insertion HfCl<sub>4</sub>(g) + SiF<sub>2</sub>(g) → Hf(SiClF<sub>2</sub>)Cl<sub>3</sub>(g) by r2SCAN-D4//ωB97X-D3(BJ) (remark: the same calculation in ωB97M-V missed its lab check on transition metals' reaction enthalpies; the bond is only partly broken in the product) => reaction enthalpy at 298 K -39.6 kJ/mol
non-crystalline SiO<sub>2</sub> with 4.1 surface OH groups per square nanometer, tetrakis(dimethylamido)titanium adsorbed on a full inhibitor layer of acetic acid (bound by AcOH + OH* → C2H3O2* + H2O; 3.4 per nm²), surface cell area 1.45 nm² by r2SCAN+rVV10 (remark: not checked against measurements; one patch of a glass that a learned potential made; the slab has a lower form) => molecular adsorption energy (negative if bound) -0.73 eV
amorphous oxide with a metal composition of In:Ga:Zn = 2:2:1, O atom (bonded to 2 In, 1 Ga and 1 Zn at 1.88 to 2.33 Å), defect-free quenched configuration #3 by HSE06 on r2SCAN geometries (remark: such values missed their lab check; a learned potential made the glass; the sign means little, as η is near 1) => quadrupole coupling C_Q of ¹⁷O 1.96 MHz
underdense amorphous InGaZnO<sub>4</sub> of density 5.24 g/cm³, Zn atom (neighbours O at 1.85, 1.86 and 2.00 Å; nearest metal Ga at 2.72 Å; 4.1 Å from the defect) at an O vacancy (charge +1; the missing O was bonded to 1 In, 1 Ga and 1 Zn; nearest metals In at 1.8 Å, Zn at 2.1 Å, Ga at 2.8 Å, In at 3.0 Å and Ga at 3.3 Å) by LAK on r2SCAN geometries (remark: not checked against measurements; a learned potential made the glass; the isotropic part lacks core polarization; this form is never the stable one in HSE06) => isotropic ⁶⁷Zn hyperfine coupling 22.5 MHz, principal ⁶⁷Zn hyperfine value (smallest in size) 21.9 MHz, principal ⁶⁷Zn hyperfine value (middle in size) 22.1 MHz, principal ⁶⁷Zn hyperfine value (largest in size) 23.5 MHz
CH3Cl adsorbed on Al/Sc-terminated Al3Sc(111) by rev-vdW-DF2 => zero-point energy change on adsorption 0.02 eV, net Bader charge on the adsorbate -0.08 e, work function change on adsorption (one adsorbate per 1.16 nm²) -0.55 eV, highest harmonic wavenumber of the adsorbate 3084 cm-1
amorphous In-Zn-O with In:Zn = 1:5, Zn atom (bonded to 4 O; 2.40 Å from the defect) at interstitial H (charge -1; as a hydroxyl; nearest metals Zn at 2.4 Å, Zn at 2.4 Å, Zn at 2.6 Å, Zn at 2.8 Å and Zn at 2.9 Å) by LAK on r2SCAN geometries (remark: such values missed their lab check; a learned potential made the glass; it may ionize in a larger cell; metals trap two of the electrons, and in HSE06 such forms are almost never as stable as charge +1; includes a lasting rearrangement of the glass) => quadrupole coupling C_Q of ⁶⁷Zn 21.3 MHz
F at the Σ9 (114)[1-10] symmetric tilt grain boundary in bcc W, one solute atom per 0.85 nm² by r²SCAN (remark: only its sign was checked against measurements) => Rice-Wang change in the work of separation per solute atom (negative if embrittling) (solute left where the cleavage finds it) -3.80 eV, change in the work of separation per area (solute left where the cleavage finds it) -0.71 J/m²
free-standing ZrO<sub>2</sub> slab (parent phase: antipolar orthorhombic Pbca, orientation: (100), cation layers: 6), +1.5% biaxially strained bare slab, indexed to a 10.1 × 5.3 × 5.1 Å cell by r2SCAN+rVV10 (remark: this method missed its lab check) => change from the bulk in the spacing between cation layers 1 and 2 (counted from the surface, mean of both faces) -2.3 %, change from the bulk in the spacing between cation layers 2 and 3 (counted from the surface, mean of both faces) 0.2 %, change from the bulk in the spacing between cation layers 3 and 4 (counted from the surface, mean of both faces) -0.2 %